| Compound | System | Method | Remark | Result |
|---|---|---|---|---|
| amorphous SiO2 with 4.1 OH per nm² | band of the O-H stretch of hydrogen-bonded OH bonded to Si (the highest in wavenumber of 3 such; one mode per cell) at the reacting site before the step O-H* + O-SiMe2(NMe2)* → (O)2SiMe2* + HNMe2 (earlier: SiMe2(NMe2)2 binds at O-H and loses NMe2 as HNMe2), 1.5 nm² cell | rev-vdW-DF2 | not checked against measurements; one small patch, and a learned potential made the glass | infrared intensity (per cell, field normal to the surface) 30 km/mol |
| Cl-modified Si(100) (10.2 Cl nm⁻² added to the bare p(2×2) buckled-dimer reconstruction) | one impact of a neutral 25 eV Ar atom, incident along the normal, aimed at a point 0.1 Å from the highest atom, which is Cl, on a line that passes 0.10 Å from Cl 1.0 Å above the top and 1.68 Å from Si at the top, slab at 0 K, depths below the host's highest atom, negative above it | r2SCAN molecular dynamics | one trajectory, not a mean | distance from the projectile to its nearest atom (at 1.2 fs) 3.67 Å; distance from the projectile to its nearest atom (at 7.1 fs) 3.02 Å; distance from the projectile to its nearest atom (at 13.1 fs) 2.38 Å; distance from the projectile to its nearest atom (at 19.5 fs) 1.81 Å; distance from the projectile to its nearest atom (at 24.4 fs) 1.64 Å; distance from the projectile to its nearest atom (at 46.1 fs) 3.16 Å |
| InGaZnO4 in the amorphous phase | O atom (neighbours Ga at 1.86 Å (which has 4 O), Ga at 1.88 Å (4 O), Zn at 1.98 Å (4 O); 2.56 Å from the defect) at interstitial H (charge -1; as H on metal; nearest metals Ga at 1.6 Å, Ga at 2.1 Å, Zn at 3.3 Å, In at 3.3 Å and Ga at 3.3 Å) | LAK ΔSCF on r2SCAN geometries | not checked against measurements; a learned potential made the glass; usually not the lowest form at this charge; without the cell's charged background, about 0.2 eV higher per unit of positive charge | core-level O 1s binding-energy shift (relative to its element's mean in the defect-free film) -0.24 eV |
| (100) germanium with a 2×1 dimer reconstruction and every dimer atom singly Br-terminated | etch step (*Ge)2GeBr2 + HF(g) → (*Ge)GeBr2F + *GeH (HF breaking the Ge-Ge back bond; once the site has reacted with 1 Br2), 1.28 nm² cell | r2SCAN+rVV10 | includes the strain of a crowded layer; other bonds change too; the saddle covers only a later part of the step | Ge-F distance at the transition state (a bond that the reaction forms) 2.01 Å; Ge-H distance at the transition state (a bond that the reaction forms) 1.68 Å; F-H distance at the transition state (a bond that the reaction breaks) 1.29 Å; Ge-Ge distance at the transition state (a bond that the reaction breaks) 4.69 Å; lower bound on the transition state's imaginary frequency 652 cm-1 |
| a 6-atom Ir cluster on bare TaC(100) | lowest form found, unreacted with the surface | RPBE | the same calculation in r2SCAN+rVV10 missed its lab check | binding energy per atom against isolated adatoms (positive if bound) 0.69 eV; energy per atom relative to the bulk metal 0.84 eV; binding energy per atom against free atoms (positive if bound) 5.68 eV; energy to split into adsorbed clusters of 4 and 2 atoms 0.83 eV; energy to split into adsorbed clusters of 3 and 3 atoms 0.67 eV |
| a-Si3N4 with 4.3 NH2/nm² and 4.3 NH/nm² | reaction Mo(CO)6 → Mo(CO)5* + CO at a full inhibitor layer of methanesulfonic acid (bound by MeSO3H + NH2* → CH3SO3* + NH3; 3.4 per nm²), less one molecule per cell,, 1.16 nm² cell, gas at 10 Pa | transition-state theory on optB88-vdW//r2SCAN+rVV10 | not checked against measurements; its edge-sharing tetrahedra may be unusually reactive; one patch of a glass that a learned potential made; the slab has a lower form; with estimated vibrations | log10 of the net rate per site in s⁻¹, ignoring competing reactions (150 °C) -8.9; log10 of the net rate per site in s⁻¹, ignoring competing reactions (250 °C) -7.3; log10 of the net rate per site in s⁻¹, ignoring competing reactions (350 °C) -6.2 |
| hydroxylated monoclinic HfO2(001), with 7.6 bridging OH per nm², after replacing 7.6 OH per nm² by Br | removal of one surface atom as HfBr4(g), 1.05 nm² cell | r2SCAN+rVV10 | not checked against measurements; an upper bound | removal energy (at the easiest site found, with any ligands taken from the surface) 2.76 eV |
| adsorbate-free Ru(0001) | band of the antisymmetric N-C stretch of CH3 bonded to N (mixed with the skeletal bend at Hf bonded to three N and three Ru; one mode per cell) at the reacting site after the step Hf(NMe2)4 → Hf(NMe2)3* + NMe2*, 1.0 nm² cell | rev-vdW-DF2 | such values missed their lab check in r2SCAN+rVV10; the product may have lower forms | harmonic wavenumber 1145 cm-1 |
| clean molybdenum (110) surface | bis(cyclopentadienyl)dihydridomolybdenum adsorbed on a full inhibitor layer of acetic acid (bound by AcOH → C2H3O* + O* + ½ H2; 3.9 per nm²), less one molecule per cell,, 1.54 nm² cell | transition-state theory on rev-vdW-DF2//r2SCAN+rVV10 | not checked against measurements; with estimated vibrations | Arrhenius activation energy of molecular desorption (250 °C) 1.16 eV; log10 of the rate constant of molecular desorption in s⁻¹ (150 °C) 4.7; log10 of the rate constant of molecular desorption in s⁻¹ (250 °C) 7.4; log10 of the rate constant of molecular desorption in s⁻¹ (350 °C) 9.1 |
| process e⁻ + GeH2(OH)2 → GeH2(OH) + OH⁻ (dissociative attachment, gas phase) | - | ωB97M-V//ωB97X-D3(BJ) | not checked against measurements | thermochemical threshold energy at 0 K 2.70 eV |
| substitutional N at the O site in a-InGaZnO with In:Ga:Zn = 2:1:2 | at an O site originally bonded to Ga at 1.82 Å, In at 2.17 Å, In at 2.27 Å, In at 2.31 Å | r2SCAN | a learned potential made the glass; not checked against measurements, and a related check on crystals missed; a single hole may be bound too weakly; one site in one model | transition level below conduction band (+1/0) 0.99 eV; transition level below conduction band (0/-1) 1.00 eV; transition level above valence band (+1/0) 0.22 eV; transition level above valence band (0/-1) 0.20 eV |
| the gas-phase ion-pair formation e⁻ + SiCl3(OSiH3) → SiCl2(OSiH3)⁺ + Cl⁻ + e⁻ | - | r2SCAN-D4//ωB97X-D3(BJ) | not checked against measurements | thermochemical threshold energy at 0 K 8.54 eV |